{"formula": "MgMnO₂", "sg": "P3m1", "xc": "DFT-PBE", "remark": "not the ground state", "lowest zone-center optical phonon frequency (negative if imaginary) [cm^-1]": 120.1}
{"formula": "Ag₂InO₅V", "sg": "P4mm", "xc": "CHGNet 0.3.0 (machine-learned potential)", "lowest zone-center optical phonon frequency (negative if imaginary) [cm^-1]": -322.3}
{"formula": "cadmium metaarsenate", "sg": "P3̄1m", "xc": "DFT-PBEsol", "lowest zone-center optical phonon frequency (negative if imaginary) [cm^-1]": 133.6}
{"formula": "half-Heusler BiMgNi", "sg": "F4̄3m", "case": "external pressure of 2 GPa", "xc": "CHGNet 0.3.0 (machine-learned potential)", "lowest zone-center optical phonon frequency (negative if imaginary) [cm^-1]": 90.33}
{"formula": "Pb3HfTi2O9", "sg": "P4/mmm", "xc": "SevenNet-l3i5 (machine-learned potential)", "lowest zone-center optical phonon frequency (negative if imaginary) [cm^-1]": -225.9}
{"formula": "GaAlNP", "sg": "P3m1", "case": "-2% biaxial strain in the (10-10) plane", "xc": "PET-OMAD-S (machine-learned potential)", "lowest zone-center optical phonon frequency (negative if imaginary) [cm^-1]": 107.0}
{"formula": "MgO₂Zn", "sg": "R3m", "case": "+1.5% biaxial strain in (0001), no Poisson relaxation", "xc": "DFT-PBE", "lowest zone-center optical phonon frequency (negative if imaginary) [cm^-1]": 123.1, "⟨ε_∞⟩": 3.894}
{"formula": "cubic dirubidium telluride", "xc": "SevenNet-0 (machine-learned potential)", "lowest zone-center optical phonon frequency (negative if imaginary) [cm^-1]": 50.83}
{"formula": "Cl₂KRb", "sg": "P4/mmm", "case": "uniaxial strain ε = +1.5% along [100]", "xc": "DFT-PBE", "lowest zone-center optical phonon frequency (negative if imaginary) [cm^-1]": 48.57, "⟨ε_∞⟩": 2.273, "long-wavelength index of refraction (isotropic average)": 1.508}
{"formula": "AlCo₂", "sg": "P3̄m1", "xc": "SevenNet-l3i5 (machine-learned potential)", "lowest zone-center optical phonon frequency (negative if imaginary) [cm^-1]": 159.4}
{"formula": "Hf₂LiO₆Sb", "sg": "I4̄2m", "xc": "MACE-MPA-0 (machine-learned potential)", "lowest zone-center optical phonon frequency (negative if imaginary) [cm^-1]": -237.4}
{"formula": "Al3NO3", "sg": "R-3m", "case": "-1% uniaxial strain along [0001]", "xc": "DFT-PBEsol", "lowest zone-center optical phonon frequency (negative if imaginary) [cm^-1]": 231.6, "⟨ε_∞⟩": 3.631}